At the r2SCAN+rVV10 level, K2MnF8 in Pnma shows a shear modulus of 14 GPa and a modulus of elasticity of 37 GPa.
According to PBEsol, ZrTiN2 in R-3m has a shear modulus of 169 GPa and a modulus of elasticity of 422 GPa.